Si2H6 adsorbed on Si(100)-(2×1), with one F on each dimer atom, coverage 0.85 per nm², intact by ωB97M-V//r²SCAN+rVV10 (remark: not checked against measurements; at best metastable, as a reacted form is lower in r2SCAN+rVV10) => adsorption energy (negative if bound) -0.49 eV
(3-dimethylaminopropyl)dimethylindium adsorbed on hydroxylated β-Ga2O3(010), with 5.8 terminal OH and 5.8 bridging OH per nm², intact molecule, surface coverage 0.73 nm^-2 by rev-vdW-DF2//r²SCAN+rVV10 (remark: not checked against measurements; partly dissociated, with a bond stretched by over 18%; a bond of the surface opens) => adsorption energy (negative if bound) -1.38 eV
SiMe4 adsorbed on bare α-quartz SiO2(0001), closed by siloxane bridges, intact molecule, surface coverage 0.70 nm^-2 by ωB97M-V//r²SCAN+rVV10 (remark: not checked against measurements) => adsorption energy (negative if bound) -0.34 eV
MoI3 adsorbed on Mo(110) by r²SCAN+rVV10//rev-vdW-DF2 (remark: the same calculation in rev-vdW-DF2 missed its lab check; a bond is so stretched that an adsorbate may be little more than its pieces; some starts fell apart, so it may be short-lived) => adsorption energy E$_{ads}$ (negative = bound) -7.30 eV, formation energy referenced to solid Mo and gas-phase HI and H$_2$ -6.88 eV
OH on H-terminated Si$_{0.5}$Ge$_{0.5}$(100)-(2×1), with one H per dimer atom, intact molecule, surface coverage 0.82 nm^-2 by r²SCAN+rVV10 (remark: not checked against measurements; one random arrangement of the alloy; a bond of the surface opens) => adsorption energy (negative if bound) -2.76 eV
atomic O adsorbed on fluorinated α-Al2O3(0001), with 5.1 terminal F and 5.1 bridging F per nm², adsorbate density 0.73 nm^-2 by rev-vdW-DF2//r²SCAN+rVV10 (remark: not checked against measurements; a bond of the surface opens) => adsorption energy (negative if bound) -1.70 eV, E$_{ad}$ referenced to 0.5 O$_2$ 1.38 eV
adsorbed SiF$_3$I on the Si-terminated (011) facet of IrSi (axes chosen so that b < a < c) by RPBE//rev-vdW-DF2 (remark: the same calculation in rev-vdW-DF2 missed its lab check) => adsorption energy E$_{ads}$ (negative = bound) 0.24 eV, formation energy (gas-phase reference states: HF, SiH$_4$, HI, H$_2$) -3.74 eV
acetic acid adsorbed on hydroxylated wurtzite ZnO(10-10), with 3.0 terminal OH, 3.0 bridging OH and 3.0 H2O per nm², intact molecule, surface coverage 0.75 nm^-2 by r²SCAN+rVV10 (remark: not checked against measurements; at best metastable, as a reacted form is lower in r2SCAN+rVV10) => adsorption energy (negative if bound) -0.89 eV